At the hybrid DFT (HSE06) level, oxygen at the sulfur position (5-fold site) in Na2GeS3 in P21/c (on 1 of 12 sublattice sites) shows a substitution energy of -1.0 eV.